Simulation summary

crystal  case  theory  ionization potential [eV]
NbReS4  sheet  PBE  5.73
Sb₂S₃  2D sheet  PBEsol  5.82